Simulation summary

* Ti2BiS in R3m: r2SCAN ΔEf -0.84 eV per atom